Compound & Symmetry & Method & Result \\
\hline
As4Se2S3 & C2/c & r²SCAN+rVV10 & VBM-referenced center of mass of the occupied S 3p partial DOS -3.34 eV \\
Cs₂LiGaP₂ & Ibam & r²SCAN+rVV10 & VBM-referenced center of mass of the occupied P 3p partial DOS -1.52 eV \\
TlAgInCl6 & C2 & r²SCAN+rVV10 & VBM-referenced center of mass of the occupied In 5s partial DOS -6.83 eV; In 5p PDOS per atom integrated over occupied states 1.4; Cl 3p PDOS per atom integrated over occupied states 5.4; VBM-referenced center of mass of the occupied Cl 3p partial DOS -2.29 eV \\
K$_{2}$EuMgSb$_{2}$ & Pmc2$_{1}$, no. 26 & r²SCAN+rVV10 & VBM-referenced center of mass of the occupied Sb 5s partial DOS -9.24 eV; Sb 5p PDOS per atom integrated over occupied states 4.5; VBM-referenced center of mass of the occupied Sb 5p partial DOS -2.31 eV \\